Calculated properties

| formula | symmetry | system | functional | remark | result |
|---|---|---|---|---|---|
| TiNbN2 | R-3m | - | WC | - | DOS within ~0.2 eV of EF 0.430 states/eV per atom; ⟨vF⟩ 7.137 10⁵ m/s |
| NiMnAs2S6 | #5 | at the lattice parameters of MnNiP2S6 | rev-vdW-DF2 | - | DOS within ~0.2 eV of EF 0.470 states/eV per atom; spin polarization ratio near the Fermi energy -63.24 %; max. atomic spin moment ms 1.419 Bohr magnetons |
| GaN (gallium mononitride) | #225 | at the lattice parameters of ScN | PBEsol | doubtful | DOS within ~0.2 eV of EF 0.104 states/eV per atom |
| PtNi4Ge3 | #6 | - | LAK | - | DOS within ~0.2 eV of EF 0.468 states/eV per atom |
| NaCl-type mercury(II) sulfide | - | - | PBEsol | - | DOS within ~0.2 eV of EF 0.458 states/eV per atom; ⟨vF⟩ 5.767 10⁵ m/s |
| PtNiGe2 | Pmc21 | - | revTPSS | - | DOS within ~0.2 eV of EF 0.280 states/eV per atom |
| InVSe4 | P2/m | +1.5% shear strain between [001] and [010] | PBE+D3(BJ) | - | DOS within ~0.2 eV of EF 0.547 states/eV per atom; spin polarization ratio near the Fermi energy 27.71 %; max. atomic spin moment ms 0.587 Bohr magnetons; E_strained − E_unstrained 0.428 meV/atom; shear component of the stress tensor 0.409 GPa |
| CrFeB8 | P2/m | -2.4% biaxial strain in the (001) plane | PBE | doubtful: the average over energy may be far from the value at the Fermi level itself, and can even change the other way | DOS within ~0.2 eV of EF 0.214 states/eV per atom |